Simulation summary

1. WSeTe [P6$_3$mc, No. 186], (0001) plane strained biaxially by +0.75%: r²SCAN+D3(BJ) energy relative to the unstrained cell 1.547 meV/atom, mean in-plane stress, positive in tension 1.433 GPa
2. anatase (titania), +1% biaxial (110) strain at constant perpendicular cell length: RPBE energy relative to the unstrained cell 2.633 meV/atom, mean in-plane stress, positive in tension 3.457 GPa
3. AgInI$_2$ [I4/mcm, No. 140], (110) plane strained biaxially by -1%: MACE-MPA-0 (machine-learned potential) energy relative to the unstrained cell 0.747 meV/atom, mean in-plane stress, positive in tension -0.346 GPa
4. Zr$_2$InC MAX phase, (0001) plane strained biaxially by +1%: GGA-PBEsol energy relative to the unstrained cell 3.177 meV/atom, mean in-plane stress, positive in tension 2.900 GPa
5. Sn [Fm-3m], -2.4% uniaxial strain along [111]: GFN1-xTB (tight binding) energy relative to the unstrained cell 9.834 meV/atom, uniaxial stress, positive in tension -6.306 GPa
6. ScIn$_4$AlN$_6$ [Cm, No. 8], under uniaxial strain of +2% in the [100] direction: GGA-PBE energy relative to the unstrained cell 2.786 meV/atom, uniaxial stress, positive in tension 3.107 GPa
7. WZ aluminum arsenide, (0001) plane strained biaxially by +3%: GFN1-xTB (tight binding) energy relative to the unstrained cell 15.74 meV/atom, mean in-plane stress, positive in tension 3.663 GPa
8. CdCl2 [R-3m], -1% biaxial strain in the (0001) plane: r²SCAN+D3(BJ)-ATM energy relative to the unstrained cell 1.112 meV/atom, mean in-plane stress, positive in tension -0.720 GPa
9. ordered Hg$_{0.5}$Zn$_{0.5}$Se [P3m1, No. 156], applied [11$\bar{2}$0]–[1$\bar{1}$00] shear of +1.5%: Stillinger-Weber (force field) energy relative to the unstrained cell 0.475 meV/atom, shear stress 0.402 GPa
10. ordered Cd$_{0.5}$Zn$_{0.5}$O [P3m1, No. 156], (0001) plane strained biaxially by +1.5%: GGA-PBEsol energy relative to the unstrained cell 2.363 meV/atom, mean in-plane stress, positive in tension 1.908 GPa
11. ordered RuGe$_{0.25}$Si$_{0.75}$ [R3, No. 146], (0001) plane strained biaxially by +1.5%: PET-OMAD-S+D3(BJ) (machine-learned potential) energy relative to the unstrained cell 7.129 meV/atom, mean in-plane stress, positive in tension 5.874 GPa
12. Sc$_5$N$_4$P [I4/m, No. 87], +2.25% biaxial (001) strain at constant perpendicular cell length: GGA-PBE (remark: doubtful) energy relative to the unstrained cell 15.52 meV/atom